First-principles data

CH3OH* dissociation into CH3* and OH* on Mo(110) with 2.9 preadsorbed (CH3)3CN per nm², surface cell area 1.75 nm²
functional: RPBE//rev-vdW-DF2
remark: a structure isn't fully relaxed; a lower path, on which other bonds change too, may exist; the reactant is unbound in this method, so this means little
forward activation barrier from the adsorbed reactant: 1.21 eV

the reaction CH3CH(CH3)OH* → CH3C(CH3)OH* + H* on Ru(0001) precovered with 3.1 Me-amd per nm², 1.59 nm² cell, Me-amd: N,N'-dimethylacetamidinate
functional: optB88-vdW//rev-vdW-DF2
remark: the same calculation in rev-vdW-DF2 missed its lab check on clean surfaces' barriers; the barrier may be too high, as the path starts above the reactants' lowest state
forward activation barrier from the adsorbed reactant: 1.71 eV
transition-state energy referenced to the vapor-phase reactant: 1.17 eV

breakdown of SiI2CH3 already adsorbed on Si/Ti-terminated Ti5Si3(0001) into CH3* and SiI2*
functional: optB88-vdW//rev-vdW-DF2
remark: the same calculation in rev-vdW-DF2 missed its lab check; the program warned about an electronic state
forward activation barrier from the adsorbed reactant: 1.52 eV

the reaction AlH2(N(CH3)2)* → AlH(N(CH3)2)* + H* on Al/Cu-terminated θ-CuAl2(101)
functional: optB88-vdW//rev-vdW-DF2
remark: the same calculation in rev-vdW-DF2 missed its lab check
forward activation barrier from the adsorbed reactant: 0.44 eV
transition-state energy referenced to the vapor-phase reactant: -1.56 eV

reaction Al(iPr-amd)(C2H5)* → Al(iPr-amd)* + C2H5* on Al/Cu-terminated η2-CuAl(001) (axes b < c < a), iPr-amd: N,N'-diisopropylacetamidinate
functional: rev-vdW-DF2
remark: this method missed its lab check
forward activation barrier from the adsorbed reactant: 1.10 eV

reaction Ni(CH2CHCH2)(Cp)* → Ni(Cp)* + CH2CHCH2* on Ni/Si-terminated NiSi(111) precovered with 2.6 Si per nm², surface cell area 1.16 nm²
functional: RPBE//rev-vdW-DF2
forward activation barrier from the adsorbed reactant: 0.44 eV

PH* dissociation to H* and P* on the Al/Ru-terminated RuAl(110) surface
functional: rev-vdW-DF2
remark: this method missed its lab check
forward activation barrier from the adsorbed reactant: 0.31 eV

dissociation of adsorbed CH2C(O)CHC(O)O into adsorbed CH2C(O)CHCO and O on Pt(111)
functional: rev-vdW-DF2
remark: this method missed its lab check
forward activation barrier from the adsorbed reactant: 1.23 eV

SiI3CH3* dissociation to SiI2CH3* and I* on C54-phase TiSi2(131) with mixed Si/Ti termination (indexed with a < b < c)
functional: rev-vdW-DF2
remark: this method missed its lab check; an adsorbate has partly split; it probably has a faster way to split; further bonds break past the saddle
forward activation barrier from the adsorbed reactant: 0.01 eV

reaction HCl* → Cl* + H* on Al/Rh-terminated RhAl(110) precovered with 6.9 Cl per nm², surface cell area 1.01 nm²
functional: rev-vdW-DF2
remark: this method missed its lab check on clean surfaces' barriers; an adsorbed state may be short-lived
forward activation barrier from the adsorbed reactant: 0.28 eV

reaction AlCpCl2* → AlCl2* + (Cp)* on Al-terminated D023-ZrAl3(110)
functional: rev-vdW-DF2
remark: this method missed its lab check
forward activation barrier from the adsorbed reactant: 0.35 eV
transition-state energy referenced to the vapor-phase reactant: -2.00 eV

the reaction cyclo[CCH2CH2CHCHCHCH2CH]* → cyclo[CCH2CH2CCHCH2CHCH]* + H* on Ir(100)
functional: r2SCAN+rVV10//rev-vdW-DF2
remark: the same calculation in rev-vdW-DF2 missed its lab check
forward activation barrier from the adsorbed reactant: 0.36 eV

the reaction PH* → H* + P* on Al-terminated Ni2Al3(10-11)
functional: optB88-vdW//rev-vdW-DF2
remark: the same calculation in rev-vdW-DF2 missed its lab check
forward activation barrier from the adsorbed reactant: 0.27 eV

Co(CO)3(NO)* → Co(CO)3* + NO* on N-precovered, Si-terminated CoSi2(111) (5.4 N/nm²), surface cell area 1.12 nm²
functional: rev-vdW-DF2
remark: this method missed its lab check on clean surfaces' barriers; the surface itself rearranges; the layer rearranges into a higher form than its reference, and a lower one may exist; the layer has a lower arrangement that the search missed; the barrier may be too high, as the path starts above the reactants' lowest state; the saddle has no imaginary mode on a rigid slab; may include a further rebuilding of the surface; the layer is metastable
forward activation barrier from the adsorbed reactant: 0.66 eV

the reaction Si2H6* → SiH3SiH2* + H* on Co/Si-terminated CoSi(100) precovered with 1.3 iPr-amd per nm², 1.56 nm² cell, iPr-amd: N,N'-diisopropylacetamidinate
functional: rev-vdW-DF2
remark: this method missed its lab check on clean surfaces' barriers; it may split as it lands
forward activation barrier from the adsorbed reactant: 0.46 eV

fragmentation of adsorbed CH2NH into CH2 and NH adspecies on Al-terminated NiAl(100)
functional: RPBE//rev-vdW-DF2
forward activation barrier from the adsorbed reactant: 1.42 eV
transition-state energy referenced to the vapor-phase reactant: -0.72 eV

the reaction (CH3)2NNH2* → CH3N(CH2)NH2* + H* on Rh(111) precovered with 9.9 CO per nm², 1.01 nm² cell
functional: RPBE//rev-vdW-DF2
remark: the layer rearranges into a higher form than its reference, and a lower one may exist; the reactant is unbound in this method, so this means little
forward activation barrier from the adsorbed reactant: 0.75 eV

CH3Br* → CH3* + Br* on the Mo/Si-terminated (110) surface of tetragonal MoSi2
functional: r2SCAN+rVV10//rev-vdW-DF2
remark: the same calculation in rev-vdW-DF2 missed its lab check
forward activation barrier from the adsorbed reactant: 0.90 eV
transition-state energy referenced to the vapor-phase reactant: 0.02 eV

dissociation of adsorbed CH3NCH2 into adsorbed CH3NCH and H on Ni(111)
functional: optB88-vdW//rev-vdW-DF2
remark: the same calculation in rev-vdW-DF2 missed its lab check
forward activation barrier from the adsorbed reactant: 0.33 eV
transition-state energy referenced to the vapor-phase reactant: -0.99 eV

Si3H8* → SiH3SiH2SiH2* + H* on Si-terminated IrSi(011) (b < a < c) with 5.1 F nm⁻² preadsorbed, surface cell area 1.57 nm²
functional: optB88-vdW//rev-vdW-DF2
remark: the same calculation in rev-vdW-DF2 missed its lab check on clean surfaces' barriers; an adsorbed state may be short-lived; it may split as it lands
forward activation barrier from the adsorbed reactant: 0.22 eV

reaction SiH2I2* → SiHI2* + H* on Si-terminated PtSi(011) (axes b < a < c) precovered with 3.8 CH2CHCH2 per nm², surface cell area 1.58 nm²
functional: RPBE//rev-vdW-DF2
remark: the barrier may be too high, as the path starts above the reactants' lowest state; the layer rearranges into a higher form than its reference, and a lower one may exist; the reactant is unbound in this method, so this means little
forward activation barrier from the adsorbed reactant: 1.22 eV

Hf(NH)F2(ads) → Hf(NH)F(ads) + F(ads) on HfN(100) with mixed Hf/N termination
functional: RPBE//rev-vdW-DF2
forward activation barrier from the adsorbed reactant: 1.09 eV

dissociation of SiH3Cl* into SiH3* and Cl* on the Si-terminated (112) surface of tetragonal WSi2 precovered with 14.5 Si/nm², surface cell area 1.24 nm²
functional: rev-vdW-DF2
remark: this method missed its lab check on clean surfaces' barriers; the surface itself rearranges; the layer rearranges into a lower form than its reference; an adsorbed state may be short-lived; the search may have missed a lower arrangement of the layer
forward activation barrier from the adsorbed reactant: 0.55 eV

dissociation of SiCl3F* into SiCl2F* and Cl* on the Si-terminated HfSi(210) surface (lattice parameters b < c < a)
functional: RPBE//rev-vdW-DF2
remark: the saddle is mainly another motion than the bond's breaking; the reactant is unbound in this method, so this means little
forward activation barrier from the adsorbed reactant: 0.38 eV